DFT results

We ran HSE06+SOC on electrons in Pb3GeO5 (P21) and found that its absolute Seebeck coefficient S(T = 600 K) at doping level N = 1e+18 cm⁻³ is -572 μV K⁻¹, its absolute Seebeck coefficient S(T = 600 K) at doping level N = 1e+19 cm⁻³ is -375 μV K⁻¹, its absolute Seebeck coefficient S(T = 600 K) at doping level N = 1e+20 cm⁻³ is -187 μV K⁻¹ and its absolute Seebeck coefficient S(T = 600 K) at doping level N = 1e+21 cm⁻³ is -63 μV K⁻¹. When electrons in Cs2PtCl4 (P4/mmm) is calculated with HSE06+SOC, the absolute Seebeck coefficient S(T = 600 K) at doping level N = 1e+18 cm⁻³ is -660 μV K⁻¹, the absolute Seebeck coefficient S(T = 600 K) at doping level N = 1e+19 cm⁻³ is -462 μV K⁻¹, the absolute Seebeck coefficient S(T = 600 K) at doping level N = 1e+20 cm⁻³ is -266 μV K⁻¹ and the absolute Seebeck coefficient S(T = 600 K) at doping level N = 1e+21 cm⁻³ is -83 μV K⁻¹. When holes in BaGa4O7 (Pmn21) is calculated with r2SCAN+SOC, the absolute Seebeck coefficient S(T = 600 K) at doping level N = 1e+18 cm⁻³ is 765 μV K⁻¹, the absolute Seebeck coefficient S(T = 600 K) at doping level N = 1e+19 cm⁻³ is 567 μV K⁻¹, the absolute Seebeck coefficient S(T = 600 K) at doping level N = 1e+20 cm⁻³ is 369 μV K⁻¹ and the absolute Seebeck coefficient S(T = 600 K) at doping level N = 1e+21 cm⁻³ is 173 μV K⁻¹. When holes in tetragonal Bi4Ti3O12 is calculated with r2SCAN+SOC, the absolute Seebeck coefficient S(T = 600 K) at doping level N = 1e+18 cm⁻³ is 594 μV K⁻¹, the absolute Seebeck coefficient S(T = 600 K) at doping level N = 1e+19 cm⁻³ is 395 μV K⁻¹, the absolute Seebeck coefficient S(T = 600 K) at doping level N = 1e+20 cm⁻³ is 198 μV K⁻¹ and the absolute Seebeck coefficient S(T = 600 K) at doping level N = 1e+21 cm⁻³ is 42 μV K⁻¹.